Calculated properties

We ran the learned potential PET-MAD, at its own relaxed structure and not DFT's on Ca4SiO2 (space group P6322) and found that its volume V after geometry optimisation with a machine-learned force field is 25.24 Å3/atom, its formation energy ΔEf with structures relaxed and evaluated by a machine-learned interatomic potential is -1.803 eV/atom and its MLIP energy above competing phases (MLIP-relaxed structures) is 287 meV atom⁻¹.
We ran r2SCAN meta-GGA on V6Mo3C8 (space group P63/mcm) and found that its E_f is -0.4 eV/atom.
When NiS (space group Fm-3m) is calculated with r2SCAN+rVV10, the E_f is -0.5 eV/atom. As measured, NiS (millerite, R3m) has a formation enthalpy of -82 kJ/mol, or -0.425 eV/atom (298.15 K).
We ran r2SCAN+rVV10 on Ir₃Pt₂P₂ (space group Pmmm) and found that its E_f is -0.4 eV/atom.
We ran HSE06 hybrid DFT on AgCu2AsS4 (space group I-42m) and found that its calculated lowest direct bandgap is 1.20 eV and its calculated SOC-corrected band gap is 1.20 eV.
We ran PBEsol+DMFT at 600 K, paramagnetic on MnNbN (space group P4/nmm) (double counting: following, bands: pbesol, kelvin: 600) and found that its charge gap of the paramagnetic DMFT solution is 0.0 eV, its mass enhancement m*/m from DFT+DMFT is 2.64, its DMFT Sommerfeld coefficient per mole of formula units is 29.2 mJ/(mol K²), its largest screened local moment along one axis from paramagnetic DMFT is 1.19 μB and its largest equal-time local moment ⟨m_z²⟩^(1/2) from dynamical mean-field theory (DMFT) is 2.23 μB.
When SnMo2Se5 (space group P1) is calculated with r2SCAN+rVV10, the V/N is 23 Å3/atom.
When GeRuO₄ (space group P-42₁m) is calculated with r2SCAN meta-GGA, the maximum on-site magnetic moment is 0.99 μB, the magnetization is 0.00 T and the magnetic energy difference ΔE = E_other − EFM (lowest-energy other order) is -178 meV per magnetic atom.
We ran r2SCAN meta-GGA on the (100) surface plane of spinel ZnCr₂S₄ (remark: may be polar) and found that its surface energy σ is 1.0 J/m2.
When Rb2BaI4 (space group I-42d) is calculated with r2SCAN meta-GGA, the bulk modulus B is 15 GPa.
When MgMo₂O₇ (space group C2) is calculated with r2SCAN meta-GGA, the D_calc is 3.57 g cm⁻³, the ΔE vs. competing phases is 21 meV atom⁻¹ and the cohesive energy (E_coh) is 5.59 eV/atom.
When NbO₂ (space group I4₁/amd) is calculated with r2SCANh, the magnetization M is 0.0 μB/atom.
We ran r2SCAN meta-GGA on LaSc₃Si₃ (space group Immm) (remark: the magnetic order is undecided) and found that its maximum on-site magnetic moment is 0.25 μB, its magnetization is 0.00 T, its magnitude of the spin polarisation of the Fermi-level density of states is 0.00 % and its magnetic energy difference ΔE = E_other − EFM (lowest-energy other order) is -1 meV per magnetic atom.
When InTaO₂ (space group P6₃/mmc) is calculated with r2SCAN meta-GGA, the V/N is 14 Å3/atom.
When VO (space group Pbcm) is calculated with HSE06 hybrid DFT, the calculated lowest direct bandgap is 3.45 eV, the D_calc is 5.64 g cm⁻³ and the ΔE vs. competing phases is 14 meV atom⁻¹. Measurements on VO (Fm-3m) find a density of 5.76 g/cm³ (288 to 298 K).
We ran r2SCAN meta-GGA on the (0001) surface of Zr3Cd2B4 (space group R-3m) and found that its work function Φ is 4.4 eV.
We ran r2SCAN meta-GGA on MnRhPt (space group Pmm2) and found that its E_f is -0.4 eV/atom.
When Ga₃S₇ (space group R-3m) is calculated with r2SCAN+rVV10, the magnetization M is 0.0 μB/atom.
We ran r2SCAN+rVV10 on NdAlBi₂ (space group I4₁22) and found that its D_calc is 8.54 g cm⁻³, its ΔE vs. competing phases is 40 meV atom⁻¹ and its electronic DOS g(EF) is 0.23 per eV per atom.
We ran r2SCAN+U on MnAuF₃ (space group Pmma) and found that its maximum on-site magnetic moment is 4.11 μB, its magnetization is 0.00 T and its magnetic energy difference ΔE = E_other − EFM (lowest-energy other order) is -15 meV per magnetic atom.
We ran BEEF-vdW on Ti₃Fe₃N (space group Fd-3m) and found that its D_calc is 6.25 g cm⁻³ and its electronic DOS g(EF) is 0.41 per eV per atom.
We ran r2SCAN meta-GGA on Be5NiO4 (space group P-4m2) and found that its magnetization M is 0.0 μB/atom.
We ran r2SCAN+U on Zn₄MnO₅ (space group R3m) and found that its calculated lowest direct bandgap is 0.62 eV.
We ran r2SCAN+rVV10 on Sc₂GeSe₄ (space group Fd-3m) and found that its bulk modulus B is 57 GPa.
We ran r2SCAN+D4 on LiGa₃GeBiSb (space group R3m) and found that its V/N is 24 Å3/atom.
When V₂AlAs₃ (space group P3m1) is calculated with r2SCAN+rVV10, the V/N is 19 Å3/atom.
We ran r2SCAN+rVV10 on Mo₅P₃ (space group Amm2) and found that its E_f is -0.5 eV/atom.
When Ag₃ZnFe₃F₁₄ (space group R-3m) is calculated with r2SCAN meta-GGA (remark: the magnetic order is undecided), the maximum on-site magnetic moment is 3.98 μB, the magnetization is 0.20 T and the magnetic energy difference ΔE = E_other − EFM (lowest-energy other order) is -69 meV per magnetic atom.
When Th₂NiC (space group Cmcm) is calculated with derived from the RPA on the volume (on r2SCAN's orbitals), the thorium mass per unit volume (RPA) is 9.43 g cm⁻³.
When CsRb₂TlAt₄ (space group P4/mmm) is calculated with r2SCAN+rVV10, the D_calc is 6.30 g cm⁻³ and the ΔE vs. competing phases is 12 meV atom⁻¹.
When Cs(O2)2Cl (space group I4/mmm) is calculated with r2SCAN meta-GGA, the E_f is -0.7 eV/atom. In the lab, Cs(O2)2Cl (orthorhombic, Pnma) shows a formation enthalpy of -103.86 kcal/mol (298 K).
We ran r2SCAN+U on V2SiO6 (space group P21/c) and found that its E_f is -2.5 eV/atom.